Computed values

1. ordered Mg$_{0.4}$Cd$_{0.4}$Zn$_{0.2}$Te (R3m), sheared by +3.38% between the [0001] and [1$\bar{1}$00] axes: PBEsol (remark: doubtful) average ε$_{∞}$ 7.507, long-wavelength index of refraction (isotropic average) 2.740
2. RbCuS (I4/mmm): r²SCAN average ε$_{∞}$ 3.288, long-wavelength index of refraction (isotropic average) 1.813, Δn (n$_{e}$ − n$_{o}$) -0.215
3. ScNbO$_{4}$ (C2/c): r²SCAN average ε$_{∞}$ 5.158, long-wavelength index of refraction (isotropic average) 2.271
4. ordered Hf$_{0.5}$Ti$_{0.5}$SiS$_{4}$ (I$\bar{4}$m2): LDA (remark: doubtful) average ε$_{∞}$ 11.43, long-wavelength index of refraction (isotropic average) 3.380
5. Rb2InGaH4 (Amm2), on the lattice of K2InGaH4: PBEsol (remark: doubtful: two programs disagree under PBEsol) average ε$_{∞}$ 5.979, long-wavelength index of refraction (isotropic average) 2.445
6. BeMgZn$_{2}$Te$_{4}$ (P$\bar{4}$2m): r²SCAN+D3(BJ)-ATM average ε$_{∞}$ 6.834, long-wavelength index of refraction (isotropic average) 2.614, Δn (n$_{e}$ − n$_{o}$) 0.000
7. CaAg$_{2}$S$_{2}$ (P$\bar{3}$m1): PBEsol (remark: doubtful) average ε$_{∞}$ 7.967, isotropic average of the lattice thermal conductivity tensor at 300 K 0.963 W/(m K), κ$_{L}$ (⊥ c, 300 K) 0.976 W/(m K), κ$_{L}$ along the c axis at 300 K 0.937 W/(m K), average lattice thermal conductivity of the isotopically pure crystal at 300 K 0.965 W/(m K), long-wavelength index of refraction (isotropic average) 2.822
8. Ga$_{2}$Si$_{2}$S$_{3}$O$_{3}$ (P1): HLE16 average ε$_{∞}$ 4.574, long-wavelength index of refraction (isotropic average) 2.139
9. ordered Cs$_{0.5}$Rb$_{0.5}$AgSe (P4mm): r²SCAN (remark: doubtful) average ε$_{∞}$ 5.438, long-wavelength index of refraction (isotropic average) 2.332
10. Tl2ZrCl4IBr (Cm), +4.5% biaxial strain in the (001) plane: r²SCAN average ε$_{∞}$ 3.792, long-wavelength index of refraction (isotropic average) 1.947
11. Al$_{2}$Ga$_{2}$TiO$_{8}$ (C2/m): PBEsol average ε$_{∞}$ 4.118, long-wavelength index of refraction (isotropic average) 2.029
12. Sc$_{2}$AsPO$_{6}$ (R3m): r²SCAN+D3(BJ)-ATM average ε$_{∞}$ 3.657, long-wavelength index of refraction (isotropic average) 1.912, Δn (n$_{e}$ − n$_{o}$) -0.126
13. ZnCdSn3O8 (Cm), +1.5% uniaxial strain along [010]: HLE16 average ε$_{∞}$ 3.454, long-wavelength index of refraction (isotropic average) 1.859
14. BaScGeF (P4/nmm): r²SCAN+D3(BJ) (remark: doubtful) average ε$_{∞}$ 8.042, long-wavelength index of refraction (isotropic average) 2.836
15. Sc$_{2}$SbAsSe$_{6}$ (Pm): PBEsol (remark: doubtful) average ε$_{∞}$ 14.58, long-wavelength index of refraction (isotropic average) 3.818
16. ordered CuGa$_{0.5}$Al$_{0.5}$S$_{2}$ (I$\bar{4}$): PBEsol (remark: doubtful) average ε$_{∞}$ 7.762, isotropic average of the lattice thermal conductivity tensor at 300 K 10.55 W/(m K), κ$_{L}$ (⊥ c, 300 K) 10.36 W/(m K), κ$_{L}$ along the c axis at 300 K 10.92 W/(m K), average lattice thermal conductivity of the isotopically pure crystal at 300 K 10.61 W/(m K), long-wavelength index of refraction (isotropic average) 2.786